First-principles data

When the (100) face of CrB-type scandium monosilicide (thickness t = 5.9 Å) is calculated with r2SCAN, the mean NN distance is 2.555 Å, the slab thickness between the outermost nuclei is 4.082 Å and the smallest interatomic separation is 2.348 Å.

We ran rVV10 on S substituting for Se (site 3 of 4) in Pt5Se8Te2 (P-3m1) (1 in 24) and found that its density of electronic states g(E) within roughly 0.4 eV on either side of the Fermi level is 0.336 states/eV per atom.

When the neutral Al vacancy in monoclinic Al1 Ga1 S2 Se1 (No. 8) (30-atom supercell) is calculated with TM, the largest atomic spin magnetic moment is 0.115 μB.

When a neutral Li vacancy (site 1 of 3) in Li3VOF5 (P1) (30-atom cell) is calculated with HSE06, the calculated widest gap in the density of states around EF is 1.960 eV, the calculated energy gap between occupied and unoccupied states is 0.265 eV, the cell spin magnetic moment is 2 μB and the largest atomic spin magnetic moment is 1.046 μB.